Hf1 Se1 Te1 in P3m1, P = 3 GPa; HSE06+D3(BJ); electronic DOS in a window of about ±0.2 eV centered on the Fermi energy 0.175 states/eV per atom
cubic Nb₃Sn; rev-vdW-DF2 (remark: doubtful: the average over energy may be far from the value at the Fermi level itself, and can even change the other way); electronic DOS in a window of about ±0.2 eV centered on the Fermi energy 1.522 states/eV per atom